Calculated properties

[HSE06] ScCuGa2 in Cmcm: density of states within about 0.2 eV of the Fermi level = 0.318 states/eV per atom
[r²SCAN+D3(BJ)] YPdZnGe2 in I-4m2, Zn_Pd⁰ center, 25-site supercell, all Δμ = 0 relative to the elemental phases (remark: doubtful: it includes the strain energy of another functional's geometry): formation energy = 1.54 eV
[HSE06] LuB2C in Pbam (remark: doubtful: it includes the strain energy of another functional's geometry): formation energy = -0.59 eV per atom
[r2SCAN] Mg2Y3 in P4/mmm, Y_i⁰ center, 40-atom host supercell: density of states within about 0.4 eV of the Fermi level = 1.096 states/eV per atom
[r²SCAN+SOC] Sc3HfSn2C2 in P3m1: density of states within about 0.4 eV of the Fermi level = 0.319 states/eV per atom
[r2SCAN] Pb4GeTe5 in I4, (100) surface, 15.0 Å film: ionization potential = 4.88 eV
[SevenNet-0 (machine-learned potential)] Cu2GeSe3 (copper germanium selenide) in Cmc21: bulk modulus = 58 GPa
[HISS] HfZr5In4 in P4/mmm, (110) surface, 4.4 Å film (remark: doubtful: it includes the strain energy of another functional's geometry): surface energy = 1.56 J/m²
[vdW-DF2] Fe7Co in Pmmm, V_Fe⁰ center (site 1 of 5), Co-rich limit, 32-atom supercell (remark: doubtful: it includes the strain energy of another functional's geometry): formation energy = 1.75 eV
[PBEsol] Ru6Al5P in Immm: volume = 12.9 Å³ per atom
[OFR2] MgCd2Hg2S5 in I-4m2: theoretical band gap = 0.80 eV
[mTASK] B1 potassium bromide(001) surface, 19.7 Å thick: ionization potential = 6.33 eV [experiment: KBr (Fm-3m): ionisation energy 8.37 eV (photoelectric threshold)]
[vdW-DF-C09] TiMnFeCo in F-43m (remark: doubtful: it includes the strain energy of another functional's geometry): formation energy = -0.19 eV per atom
[vdW-DF-C09] 6R-TaS2 in R3m, Si substituting for S (site 3 of 4), 1 in 16: density of states within about 0.4 eV of the Fermi level = 0.554 states/eV per atom
[TASK] Y2Ir3AuSi4 in C222: density of states within about 0.4 eV of the Fermi level = 0.440 states/eV per atom
[r2SCAN] BaPtBi in P63/mmc, (11-20) surface, 7.0 Å film: mean distance to the nearest neighbour = 2.949 Å, distance between the film's outermost nuclei = 5.031 Å, shortest distance between two atoms = 2.646 Å
[r2SCAN] Sc2Rh6B in Fm-3m: volume = 14.0 Å³ per atom
[BEEF-vdW] MgZr4N5 in I4/m, H substituting for N (next to 2 Mg and 4 Zr), 1 in 15: density of states within about 0.4 eV of the Fermi level = 0.261 states/eV per atom
[PET-OMat-S (machine-learned potential)] La4Cu8As5P in C2: bulk modulus = 80 GPa
[r2SCAN] Rh5Cu(110) surface in P4/mmm, 3.8 Å thick: theoretical band gap = 0.00 eV
[HSE06+D3] AsSBr in P21/m, sheet, 1-layer: cleavage energy = 0.17 J/m²
[r²SCAN+D3(BJ)] MgZnHfO4 in Imma, Mg_Hf⁰ center, 28-site supercell, all Δμ = 0 relative to the elemental phases: formation energy = 7.59 eV
[PBEsol] Fe7Ni3, (100) film, ~13 Å slab cut parallel to {110} of the cubic parent structure, with Mn occupying the outermost Fe sites: theoretical band gap = 0.00 eV
[PET-MAD-S 1.6 (machine-learned potential)] Nb3C2 in P4/mbm: bulk modulus = 229 GPa
[r2SCAN] PdSnSe2, (11-20) film, with a thickness of about 8 Å, orientation given in the ordered crystal's own axes: density of states within about 0.2 eV of the Fermi level = 0.606 states/eV per atom
[r2SCAN] Al2C in P-3m1, (11-20) surface, 4.6 Å film: density of states within about 0.2 eV of the Fermi level = 0.365 states/eV per atom
[HSE06] Tl2MnCl2Br4 in I4/mmm, (101) surface, 5.7 Å film: surface energy = 0.04 J/m²
[r2SCAN] Nb2WTiO8(100) surface in Cmmm, 10.2 Å thick: surface energy = 1.02 J/m²
[HSE06] CdSn2Te3(100) surface in I4/mmm, 8.8 Å thick: theoretical smallest direct gap = 0.693 eV
[PBEsol] In4HgSe3 in Pmn21: elastic Debye temperature = 104.4 K
[PBEsol] MgSc3Ir2, (110) film, ≈9-Å-thick layer with the outermost Ir substituted by Pt, indices in the ordered crystal's lattice basis (remark: doubtful): density of states within about 0.2 eV of the Fermi level = 0.707 states/eV per atom
[LDA] ZrTeSe4 in P2/m, sheet, 1-layer: cleavage energy = 0.27 J/m²